Formula & Case & Method & Change in the cell's dipole moment on adsorption (positive if its positive end points outward) [e Å] & Change in work function on adsorption [eV] & Zero-point correction to the adsorption energy [eV] & Harmonic entropy of adsorption (250 °C, 1 bar) [J/(mol K)] \\
\hline
(110)-oriented W with a (2×1) superstructure of O in threefold hollows (one O per two surface W atoms) & H2 adsorbed, 1.13 nm² of surface per supercell & r²SCAN+rVV10 & 0.01 & -0.02 & 0.03 & -47 \\